Computed values

Compound; Symmetry; Method; Result
CsCl-type MgSc; -; r2SCAN meta-GGA; "rms displacement along one axis at 0 K (Sc) 0.054 Å; rms displacement along one axis at 0 K (Mg) 0.061 Å"
IrMn2S4; P4_122, No. 91; r2SCAN meta-GGA; "rms displacement along one axis at 0 K (Mn) 0.046 Å; rms displacement along one axis at 0 K (Ir) 0.029 Å; rms displacement along one axis at 0 K (S) 0.048 Å"
SnGe; F-43m, No. 216; r2SCAN meta-GGA; "rms displacement along one axis at 0 K (Sn) 0.039 Å; rms displacement along one axis at 0 K (Ge) 0.043 Å"
n = 3 Ruddlesden-Popper Ti3Ca4O10; -; r2SCAN meta-GGA; "rms displacement along one axis at 0 K (Ca) 0.049 Å; rms displacement along one axis at 0 K (Ti) 0.040 Å; rms displacement along one axis at 0 K (O) 0.057 Å"
sulvanite Cu3NbS4; P-43m; r2SCAN meta-GGA; "rms displacement along one axis at 0 K (Cu) 0.051 Å; rms displacement along one axis at 0 K (Nb) 0.034 Å; rms displacement along one axis at 0 K (S) 0.051 Å"
Ag2PbO2; C2/c; r2SCAN meta-GGA; "rms displacement along one axis at 0 K (Ag) 0.047 Å; rms displacement along one axis at 0 K (Pb) 0.037 Å; rms displacement along one axis at 0 K (O) 0.060 Å"
Bi2TlCl7; P-1, No. 2; r2SCAN+rVV10; "rms displacement along one axis at 0 K (Tl) 0.054 Å; rms displacement along one axis at 0 K (Bi) 0.039 Å; rms displacement along one axis at 0 K (Cl) 0.067 Å"
FeMg2TeO6; P1, No. 1; r2SCAN+U; "rms displacement along one axis at 0 K (Mg) 0.050 Å; rms displacement along one axis at 0 K (Fe) 0.042 Å; rms displacement along one axis at 0 K (Te) 0.028 Å; rms displacement along one axis at 0 K (O) 0.053 Å"
PdNaPS4; I4/mcm, No. 140; r2SCAN meta-GGA; "rms displacement along one axis at 0 K (Na) 0.089 Å; rms displacement along one axis at 0 K (Pd) 0.043 Å; rms displacement along one axis at 0 K (P) 0.050 Å; rms displacement along one axis at 0 K (S) 0.058 Å"
Pt5MgAs; P4/mmm, No. 123; r2SCAN meta-GGA; "rms displacement along one axis at 0 K (Mg) 0.053 Å; rms displacement along one axis at 0 K (Pt) 0.030 Å; rms displacement along one axis at 0 K (As) 0.037 Å"
Th2S3-type Ti2O3; Pnma; r2SCAN+U; "rms displacement along one axis at 0 K (Ti) 0.037 Å; rms displacement along one axis at 0 K (O) 0.050 Å"
GaInO3; R-3, No. 148; r2SCAN meta-GGA; "rms displacement along one axis at 0 K (In) 0.032 Å; rms displacement along one axis at 0 K (Ga) 0.036 Å; rms displacement along one axis at 0 K (O) 0.052 Å"